First-principles data

compound & symmetry & case & functional & remark & result \\
\hline
Cr3Si-type V$_3$Ge & - & uniaxially strained by +2.4% along [110] & r²SCAN & - & density ρ 6.998 g cm⁻³; nearest-neighbor distance averaged over all atoms 2.429 angstrom; shortest Ge–neighbor distance in the first coordination shell 2.643 angstrom; longest Ge bond length in the first coordination shell 2.665 angstrom; mean transverse strain ε$_{trans}$ -0.835 % \\
NaAuCdSiS2Se2 & P1 & - & PET-MAD-S 1.6 (machine-learned potential) & - & lowest zone-center optical phonon frequency (negative if imaginary) 45.88 cm⁻¹ \\
Ga$_2$Ca$_5$BaO$_2$ & No. 139 & - & vdW-DF3-opt1 & - & calculated VBM–CBM gap 0.0 eV \\
GaInMn$_2$ & No. 123 & keeping the Ti$_2$InGa lattice & r²SCAN & - & magnetic moment 1.9 μB per atom \\
ZnCd$_4$Se$_2$Te$_3$ & No. 44 & - & Stillinger-Weber (force field) & without LO-TO splitting & ω$_{max}$(Γ) 265 cm⁻¹ \\
Mo$_2$Sn$_2$SSe$_7$ & No. 156 & - & r²SCAN+rVV10 & - & density ρ 6.179 g cm⁻³; nearest-neighbor distance averaged over all atoms 2.615 angstrom; cell length a 3.516 angstrom; c-axis lattice parameter 25.46 angstrom; average distance from the Sn site to its 6 nearest neighbors 2.678 angstrom \\
Y$_3$LaBa$_3$O$_9$ & No. 146 & - & r²SCAN & - & E$_f$ -3.4 eV atom⁻¹ \\
Ga$_2$SrGe$_2$O$_8$ & No. 147 & - & GGA-PBEsol & - & VRH shear modulus G 29.68 GPa; Young's modulus (Voigt–Reuss–Hill average) 79.93 GPa; C$_{11}$ 142.1 GPa; C$_{12}$ 79.05 GPa; C$_{13}$ 56.25 GPa; C$_{33}$ 122.0 GPa \\